formula & theory & remark & adsorption energy from the free atom (negative if bound) [eV] \\
\hline
a single Ge adatom on Cu(100) & GGA-PBEsol & not checked against measurements & -4.588 \\